Formula & Space group & Case & Theory & Remark & Result \\
\hline
C6H4ClNO & P21, No. 4 & - & HSE06+D3(BJ) & doubtful: the cell isn't fully relaxed & theoretical smallest valence-to-conduction band gap at the same k-point 2.556 eV; harmonic mean of the directional hole effective masses 6.159 m₀ \\
CrTi5MoN7 (chromium titanium molybdenum nitride) & R3m, No. 160 & - & DFT (PBEsol) & - & electronic DOS in a window of about ±0.4 eV centered on the Fermi energy 0.463 states/eV per atom; DOS spin polarization near EF 3.48 %; largest atomic spin magnetic moment 1.955 μB \\
VSn2S3Te3 & P3m1, No. 156 & - & HSE12 & - & theoretical band gap 0.00 eV \\
Hg3Zn2S5 (mercury zinc sulfide) & R3m, No. 160 & (11-20) biaxial strain, ε = +2% & Stillinger-Weber (force field) & - & volume per atom 23.3 Å3/atom \\